formula & symmetry & method & energy of formation [eV/atom] \\
\hline
tetragonal BaPbZr2O6 & P4/mmm, no. 123 & GGA-PBEsol & -3.0 \\